Calculated properties

* vacuum-separated Hf0.5Zr0.5O2 (100) slab containing 6 cation planes and constructed from the non-centrosymmetric orthorhombic structure (space group Pca2_1), polar axis c, Hf and Zr in alternate planes, with 1 NH3 taken up on each face per 26 Å² cell: PBEsol on r2SCAN+rVV10 geometries (remark: not checked against measurements) surface energy (mean of both faces, relative to the crystal and free NH3 at 0 K) 0.8 J/m², energy measured from the monoclinic (P21/c) bulk and a reservoir of free NH3 at 0 K 256.4 meV per cation, parent-crystal ΔE vs. bulk monoclinic (P21/c) 55.2 meV per cation, average adsorption energy E_ads per NH3 molecule, referenced to the clean slab (negative if favourable) -1.250 eV
* Si3N4 in non-crystalline form, one H2 molecule: r2SCAN+rVV10 (remark: not checked against measurements; a learned potential made the glass; for the intact gas, which may also react with the glass) E_sol (most stable site, vs. free gas, < 0 if bound, median of 5 cells) 0.05 eV, zero-point-corrected solution energy at the lowest-energy site (gas-phase reference, negative when bound, median over 5 cells) 0.19 eV